DFT results

F on C's site next to vanadium (V, which isn't a vacancy) on Si's site in 4H-SiC (P63mc) (4H polytype, charge 0, spin 1, on the hexagonal site of Si and the quasi-cubic site of C, about Cs symmetry, nucleus: V with 1 F at 1.95 Å and 3 C at 1.99 to 2.01 Å, part of the defect and with the most spin) was studied in PBEsol on HSE06 geometries (remark: not checked against measurements), where its ⁵¹V quadrupolar coupling constant equals -4.57 MHz.